Simulation summary

ThAl2As2Se2 [Cccm], temperature: 300, grain: 50 by Boltzmann equation in PET-MAD, on a structure that the potential relaxed and DFT didn't → fractional contribution of the wave-like channel to κ_ph at T = 300 K from the BTE using a machine-learning potential (MLP) 3 %, Γ_4ph/Γ_total of heat-carrying modes (300 K, BTE, ML potential) 4 %, cutoff MFP giving half of the total lattice thermal conductivity at 300 K by the BTE with a machine-learned force field 56.5 nm, κ_l,avg (grain size 50 nm, 300 K, MLIP-BTE) 1.8 W m⁻¹ K⁻¹
spinel ZnSc2Se4, temperature: 300, grain: 50 by Boltzmann equation in PET-MAD, on a structure that the potential relaxed and DFT didn't → fractional contribution of the wave-like channel to κ_ph at T = 300 K from the BTE using a machine-learning potential (MLP) 4 %, Γ_4ph/Γ_total of heat-carrying modes (300 K, BTE, ML potential) 6 %, cutoff MFP giving half of the total lattice thermal conductivity at 300 K by the BTE with a machine-learned force field 86.5 nm, κ_l,avg (grain size 50 nm, 300 K, MLIP-BTE) 3.11 W m⁻¹ K⁻¹
LiGaRh4O8 [F-43m], temperature: 300 by Boltzmann equation in PET-MAD, on a structure that the potential relaxed and DFT didn't → fractional contribution of the wave-like channel to κ_ph at T = 300 K from the BTE using a machine-learning potential (MLP) 1 %, Γ_4ph/Γ_total of heat-carrying modes (300 K, BTE, ML potential) 3 %, cutoff MFP giving half of the total lattice thermal conductivity at 300 K by the BTE with a machine-learned force field 180.3 nm
Ba2ZnO2Te [Cmcm], temperature: 300 by Boltzmann equation in PET-MAD, on a structure that the potential relaxed and DFT didn't → fractional contribution of the wave-like channel to κ_ph at T = 300 K from the BTE using a machine-learning potential (MLP) 14 %, Γ_4ph/Γ_total of heat-carrying modes (300 K, BTE, ML potential) 10 %, cutoff MFP giving half of the total lattice thermal conductivity at 300 K by the BTE with a machine-learned force field 5.7 nm
MgBeGeO4 [Pnma], temperature: 300 by Boltzmann equation in PET-MAD, on a structure that the potential relaxed and DFT didn't → fractional contribution of the wave-like channel to κ_ph at T = 300 K from the BTE using a machine-learning potential (MLP) 2 %, Γ_4ph/Γ_total of heat-carrying modes (300 K, BTE, ML potential) 2 %, cutoff MFP giving half of the total lattice thermal conductivity at 300 K by the BTE with a machine-learned force field 55.8 nm
SrSn2Se4 [Ama2], temperature: 300 by Boltzmann equation in PET-MAD, on a structure that the potential relaxed and DFT didn't → fractional contribution of the wave-like channel to κ_ph at T = 300 K from the BTE using a machine-learning potential (MLP) 50 %, Γ_4ph/Γ_total of heat-carrying modes (300 K, BTE, ML potential) 12 %, cutoff MFP giving half of the total lattice thermal conductivity at 300 K by the BTE with a machine-learned force field 1.8 nm
TiFeOsSi [P4/nmm], temperature: 300 by Boltzmann equation in PET-OMat, on a structure that the potential relaxed and DFT didn't → fractional contribution of the wave-like channel to κ_ph at T = 300 K from the BTE using a machine-learning potential (MLP) 1 %, Γ_4ph/Γ_total of heat-carrying modes (300 K, BTE, ML potential) 4 %, cutoff MFP giving half of the total lattice thermal conductivity at 300 K by the BTE with a machine-learned force field 23.8 nm
Ba3GeO [Pnma], temperature: 300 by Boltzmann equation in PET-MAD, on a structure that the potential relaxed and DFT didn't → fractional contribution of the wave-like channel to κ_ph at T = 300 K from the BTE using a machine-learning potential (MLP) 21 %, Γ_4ph/Γ_total of heat-carrying modes (300 K, BTE, ML potential) 12 %, cutoff MFP giving half of the total lattice thermal conductivity at 300 K by the BTE with a machine-learned force field 7.8 nm
ScThF7 [Cmme], temperature: 300 by Boltzmann equation in PET-MAD, on a structure that the potential relaxed and DFT didn't → fractional contribution of the wave-like channel to κ_ph at T = 300 K from the BTE using a machine-learning potential (MLP) 14 %, Γ_4ph/Γ_total of heat-carrying modes (300 K, BTE, ML potential) 17 %, cutoff MFP giving half of the total lattice thermal conductivity at 300 K by the BTE with a machine-learned force field 12.6 nm
SrPtRh2O6 [Cmcm], temperature: 300 by Boltzmann equation in PET-MAD, on a structure that the potential relaxed and DFT didn't → fractional contribution of the wave-like channel to κ_ph at T = 300 K from the BTE using a machine-learning potential (MLP) 1 %, Γ_4ph/Γ_total of heat-carrying modes (300 K, BTE, ML potential) 5 %, cutoff MFP giving half of the total lattice thermal conductivity at 300 K by the BTE with a machine-learned force field 51.8 nm
BaPtF6 [R-3], temperature: 300 by Boltzmann equation in PET-MAD, on a structure that the potential relaxed and DFT didn't → fractional contribution of the wave-like channel to κ_ph at T = 300 K from the BTE using a machine-learning potential (MLP) 6 %, Γ_4ph/Γ_total of heat-carrying modes (300 K, BTE, ML potential) 17 %, cutoff MFP giving half of the total lattice thermal conductivity at 300 K by the BTE with a machine-learned force field 11.2 nm
BaBiO2Cl [Cmcm], temperature: 300 by Boltzmann equation in PET-MAD, on a structure that the potential relaxed and DFT didn't → fractional contribution of the wave-like channel to κ_ph at T = 300 K from the BTE using a machine-learning potential (MLP) 4 %, Γ_4ph/Γ_total of heat-carrying modes (300 K, BTE, ML potential) 11 %, cutoff MFP giving half of the total lattice thermal conductivity at 300 K by the BTE with a machine-learned force field 17.9 nm
La2Th3O9 [P-3m1], temperature: 300 by Boltzmann equation in PET-MAD, on a structure that the potential relaxed and DFT didn't → fractional contribution of the wave-like channel to κ_ph at T = 300 K from the BTE using a machine-learning potential (MLP) 17 %, Γ_4ph/Γ_total of heat-carrying modes (300 K, BTE, ML potential) 9 %, cutoff MFP giving half of the total lattice thermal conductivity at 300 K by the BTE with a machine-learned force field 9.2 nm
PtSnSb [P2_1/c], temperature: 300 by Boltzmann equation in PET-MAD, on a structure that the potential relaxed and DFT didn't → fractional contribution of the wave-like channel to κ_ph at T = 300 K from the BTE using a machine-learning potential (MLP) 2 %, Γ_4ph/Γ_total of heat-carrying modes (300 K, BTE, ML potential) 5 %, cutoff MFP giving half of the total lattice thermal conductivity at 300 K by the BTE with a machine-learned force field 56.2 nm
LaRhS3 [Cmcm], temperature: 300 by Boltzmann equation in PET-MAD, on a structure that the potential relaxed and DFT didn't → fractional contribution of the wave-like channel to κ_ph at T = 300 K from the BTE using a machine-learning potential (MLP) 2 %, Γ_4ph/Γ_total of heat-carrying modes (300 K, BTE, ML potential) 8 %, cutoff MFP giving half of the total lattice thermal conductivity at 300 K by the BTE with a machine-learned force field 46.2 nm
BaSiB2O6 [R-3], temperature: 300 by Boltzmann equation in PET-MAD, on a structure that the potential relaxed and DFT didn't → fractional contribution of the wave-like channel to κ_ph at T = 300 K from the BTE using a machine-learning potential (MLP) 9 %, Γ_4ph/Γ_total of heat-carrying modes (300 K, BTE, ML potential) 11 %, cutoff MFP giving half of the total lattice thermal conductivity at 300 K by the BTE with a machine-learned force field 4.9 nm
RbLaO2 [R-3m], temperature: 300 by Boltzmann equation in PET-MAD, on a structure that the potential relaxed and DFT didn't → fractional contribution of the wave-like channel to κ_ph at T = 300 K from the BTE using a machine-learning potential (MLP) 5 %, Γ_4ph/Γ_total of heat-carrying modes (300 K, BTE, ML potential) 24 %, cutoff MFP giving half of the total lattice thermal conductivity at 300 K by the BTE with a machine-learned force field 7.4 nm
Y2Mg3P4 [P3m1], temperature: 300 by Boltzmann equation in PET-MAD, on a structure that the potential relaxed and DFT didn't → fractional contribution of the wave-like channel to κ_ph at T = 300 K from the BTE using a machine-learning potential (MLP) 4 %, Γ_4ph/Γ_total of heat-carrying modes (300 K, BTE, ML potential) 7 %, cutoff MFP giving half of the total lattice thermal conductivity at 300 K by the BTE with a machine-learned force field 40.8 nm
IrSbS [Pca2_1], temperature: 300 by Boltzmann equation in PET-MAD, on a structure that the potential relaxed and DFT didn't → fractional contribution of the wave-like channel to κ_ph at T = 300 K from the BTE using a machine-learning potential (MLP) 0.0 %, Γ_4ph/Γ_total of heat-carrying modes (300 K, BTE, ML potential) 3 %, cutoff MFP giving half of the total lattice thermal conductivity at 300 K by the BTE with a machine-learned force field 145.9 nm
SrTeS3 [P2_1/c], temperature: 300 by Boltzmann equation in PET-MAD, on a structure that the potential relaxed and DFT didn't → fractional contribution of the wave-like channel to κ_ph at T = 300 K from the BTE using a machine-learning potential (MLP) 18 %, Γ_4ph/Γ_total of heat-carrying modes (300 K, BTE, ML potential) 6 %, cutoff MFP giving half of the total lattice thermal conductivity at 300 K by the BTE with a machine-learned force field 12.8 nm
ordered K0.5Li0.5BeSb [P-3m1], temperature: 300, grain: 50 by Boltzmann equation in PET-MAD, on a structure that the potential relaxed and DFT didn't → fractional contribution of the wave-like channel to κ_ph at T = 300 K from the BTE using a machine-learning potential (MLP) 2 %, Γ_4ph/Γ_total of heat-carrying modes (300 K, BTE, ML potential) 15 %, cutoff MFP giving half of the total lattice thermal conductivity at 300 K by the BTE with a machine-learned force field 20.5 nm, κ_l,avg (grain size 50 nm, 300 K, MLIP-BTE) 3.12 W m⁻¹ K⁻¹
ilmenite-type zinc metatitanate [R-3], temperature: 300, grain: 20 by Boltzmann equation in PET-MAD, on a structure that the potential relaxed and DFT didn't → fractional contribution of the wave-like channel to κ_ph at T = 300 K from the BTE using a machine-learning potential (MLP) 10 %, Γ_4ph/Γ_total of heat-carrying modes (300 K, BTE, ML potential) 11 %, cutoff MFP giving half of the total lattice thermal conductivity at 300 K by the BTE with a machine-learned force field 27.5 nm, κ_l,avg (grain size 20 nm, 300 K, MLIP-BTE) 3 W m⁻¹ K⁻¹
PbGa2S4 [Cccm], temperature: 300 by Boltzmann equation in PET-MAD, on a structure that the potential relaxed and DFT didn't → fractional contribution of the wave-like channel to κ_ph at T = 300 K from the BTE using a machine-learning potential (MLP) 18 %, Γ_4ph/Γ_total of heat-carrying modes (300 K, BTE, ML potential) 18 %, cutoff MFP giving half of the total lattice thermal conductivity at 300 K by the BTE with a machine-learned force field 3.9 nm
Co2Sn3Te3 [R-3], temperature: 300 by Boltzmann equation in PET-MAD, on a structure that the potential relaxed and DFT didn't → fractional contribution of the wave-like channel to κ_ph at T = 300 K from the BTE using a machine-learning potential (MLP) 2 %, Γ_4ph/Γ_total of heat-carrying modes (300 K, BTE, ML potential) 4 %, cutoff MFP giving half of the total lattice thermal conductivity at 300 K by the BTE with a machine-learned force field 94.0 nm
Ag2CdSiO4 [P2/c], temperature: 300 by Boltzmann equation in PET-MAD, on a structure that the potential relaxed and DFT didn't → fractional contribution of the wave-like channel to κ_ph at T = 300 K from the BTE using a machine-learning potential (MLP) 16 %, Γ_4ph/Γ_total of heat-carrying modes (300 K, BTE, ML potential) 18 %, cutoff MFP giving half of the total lattice thermal conductivity at 300 K by the BTE with a machine-learned force field 5.3 nm
NaReN2 [R3m], temperature: 300 by Boltzmann equation in PET-MAD, on a structure that the potential relaxed and DFT didn't → fractional contribution of the wave-like channel to κ_ph at T = 300 K from the BTE using a machine-learning potential (MLP) 0.0 %, Γ_4ph/Γ_total of heat-carrying modes (300 K, BTE, ML potential) 10 %, cutoff MFP giving half of the total lattice thermal conductivity at 300 K by the BTE with a machine-learned force field 104.9 nm
YZn2PN4 [I-42m], temperature: 300 by Boltzmann equation in PET-MAD, on a structure that the potential relaxed and DFT didn't → fractional contribution of the wave-like channel to κ_ph at T = 300 K from the BTE using a machine-learning potential (MLP) 3 %, Γ_4ph/Γ_total of heat-carrying modes (300 K, BTE, ML potential) 8 %, cutoff MFP giving half of the total lattice thermal conductivity at 300 K by the BTE with a machine-learned force field 39.0 nm
monoclinic ruthenium tetraphosphide, temperature: 300 by Boltzmann equation in PET-MAD, on a structure that the potential relaxed and DFT didn't → fractional contribution of the wave-like channel to κ_ph at T = 300 K from the BTE using a machine-learning potential (MLP) 0.0 %, Γ_4ph/Γ_total of heat-carrying modes (300 K, BTE, ML potential) 3 %, cutoff MFP giving half of the total lattice thermal conductivity at 300 K by the BTE with a machine-learned force field 97.5 nm
CuGa2SiP3S [Pmn2_1], temperature: 300 by Boltzmann equation in PET-MAD, on a structure that the potential relaxed and DFT didn't → fractional contribution of the wave-like channel to κ_ph at T = 300 K from the BTE using a machine-learning potential (MLP) 1 %, Γ_4ph/Γ_total of heat-carrying modes (300 K, BTE, ML potential) 6 %, cutoff MFP giving half of the total lattice thermal conductivity at 300 K by the BTE with a machine-learned force field 167.6 nm
NaSrLaI6 [P-31c], temperature: 300 by Boltzmann equation in PET-MAD, on a structure that the potential relaxed and DFT didn't → fractional contribution of the wave-like channel to κ_ph at T = 300 K from the BTE using a machine-learning potential (MLP) 37 %, Γ_4ph/Γ_total of heat-carrying modes (300 K, BTE, ML potential) 21 %, cutoff MFP giving half of the total lattice thermal conductivity at 300 K by the BTE with a machine-learned force field 10.6 nm
Be2As2Te [P222_1], temperature: 300, grain: 50 by Boltzmann equation in PET-MAD, on a structure that the potential relaxed and DFT didn't → fractional contribution of the wave-like channel to κ_ph at T = 300 K from the BTE using a machine-learning potential (MLP) 0.0 %, Γ_4ph/Γ_total of heat-carrying modes (300 K, BTE, ML potential) 5 %, cutoff MFP giving half of the total lattice thermal conductivity at 300 K by the BTE with a machine-learned force field 200.1 nm, κ_l,avg (grain size 50 nm, 300 K, MLIP-BTE) 5.62 W m⁻¹ K⁻¹
rhombohedral calcium uranate, temperature: 300 by Boltzmann equation in PET-OMat, on a structure that the potential relaxed and DFT didn't → fractional contribution of the wave-like channel to κ_ph at T = 300 K from the BTE using a machine-learning potential (MLP) 4 %, Γ_4ph/Γ_total of heat-carrying modes (300 K, BTE, ML potential) 5 %, cutoff MFP giving half of the total lattice thermal conductivity at 300 K by the BTE with a machine-learned force field 14.3 nm